Computed values

CoNi3 (R-3m) (-1.5% biaxial strain in the (0001) plane) was studied in GGA-PBEsol, where its lattice constant a equals 2.408 Å, its lattice constant c equals 24.26 Å, its density equals 9.606 g/cm³, its mean distance to the nearest neighbour equals 2.408 Å, its shortest distance from Ni to its first shell of neighbours equals 2.408 Å and its longest distance from Ni to its first shell of neighbours equals 2.465 Å.